We ran PBEsol on Mg3MnO4 in Pm-3m (+1% biaxial strain in the (001) plane) and found that its net magnetic moment μ is 0.00 μB per atom. We ran r2SCAN+rVV10 on MnHgSe2 in Cm, monoclinic (+3% uniaxial strain parallel to [001]) and found that its net magnetic moment μ is 0.00 μB per atom. We ran PBEsol on WV3O8 in C2/m, monoclinic and found that its net magnetic moment μ is 0.39 μB per atom. We ran LAK on HfV3O8 in C222 and found that its net magnetic moment μ is 0.25 μB per atom. When TiVO4 in P21/m is calculated with r2SCAN, the net magnetic moment μ is 0.17 μB per atom. We ran PBE on fcc nickel (+1.5% (001) biaxial strain) and found that its net magnetic moment μ is 0.65 μB per atom. Measurements on unstrained Ni (Fm-3m) find a saturation moment per atom of 0.62 μB (ground state). We ran optB88-vdW on Sr2IrNiO6 in I4/m, tetragonal (under 4 GPa) and found that its net magnetic moment μ is 0.48 μB per atom. We ran PBE on PrHg2 in P6/mmm, hexagonal (under +1.2% shear between [1-100] and [0001]) (remark: not the ground state) and found that its net magnetic moment μ is 0.90 μB per atom. We ran LDA on AgCuMn2As2 in Pmm2, orthorhombic and found that its net magnetic moment μ is 0.00 μB per atom. We ran PBE on ScMn2SbO6 in Fm-3m, cubic (remark: not the ground state) and found that its net magnetic moment μ is 1.00 μB per atom. When CaCr2PAs in P3m1, trigonal (under 4 GPa) is calculated with r2SCAN, the net magnetic moment μ is 0.05 μB per atom. We ran PBEsol on Co3O4 in Fd-3m (at 4.5 GPa) and found that its net magnetic moment μ is 0.00 μB per atom. When Na4RuIrO6 in C2, monoclinic (+1.5% uniaxial strain parallel to [100]) is calculated with PBE, the net magnetic moment μ is 0.25 μB per atom. When VSnSe4 in P-3m1, trigonal is calculated with LDA, the net magnetic moment μ is 0.18 μB per atom. When La2TiFeO6 in P4/mmm (at 5 GPa) is calculated with PBEsol, the net magnetic moment μ is 0.14 μB per atom. When Cu3Mn4BiO12 in Im-3, cubic is calculated with r2SCAN, the net magnetic moment μ is 0.80 μB per atom.